Calculated properties

Task: estimate the PET-MAD-S 1.6 (machine-learned potential) result for Hg$_{2}$PF (R3m).
Answer: bulk modulus B$_{0}$ 40 GPa

Q: What does PBE give for anti-Ruddlesden-Popper Ca$_{4}$P$_{2}$O (shear strain of +3.38% between the [001] and [110] directions)?
A: The calculated band gap is 1.15 eV.